First-principles data

Calculations on Rh(hfac)(CO)2 adsorbed on Rh(111) precovered with 23.5 B per nm² (1.57 nm² cell, hfac: hexafluoroacetylacetonate) with rev-vdW-DF2 (remark: the surface itself rearranges; the layer has a lower arrangement that the search missed; the search may have missed a lower arrangement of the layer) yield a minimum bond length from adsorbed-species rhodium to surface boron of 2.09 Å, a minimum bond length from adsorbed-species carbon to surface boron of 1.56 Å, a minimum bond length from adsorbed-species oxygen to surface boron of 1.40 Å, a longest intra-adsorbate Rh-C bond length of 2.01 Å, a longest intra-adsorbate C-O bond length of 1.46 Å and a r(Rh–O) within the adsorbate of 2.19 Å.